mullite-type YMn2O5: theory against experiment

Band gap: calculated: r2SCAN 1.46 eV; r2SCAN+U 1.77 eV; r2SCAN+rVV10 1.42 eV; HSE06 3.08 eV | experiment: 1.21 eV (optical gap)